At the PBE (216 sites) level, VV⁰ in 3C-SiC with back Sn+Ge+Ge at (+0.4, −2, −2)% strain shows a ZFS parameter D of 1061 MHz, a non-axial zero-field splitting parameter E of 85.4 MHz, an isotropic ¹³C HFCC at C1 of 87.4 MHz and a b(¹³C) at C1 of 17.5 MHz.